single magnesium solute atom on a substitutional site 5.2 Å below the (110) surface of rhodium; rev-vdW-DF2; height of Mg above the clean surface's top atoms -5.27 Å; displacement of Mg from the lattice site 0.04 Å; distance from Mg to the nearest Rh 2.65 Å; Bader charge of Mg 1.52 e; largest displacement of a host atom 0.05 Å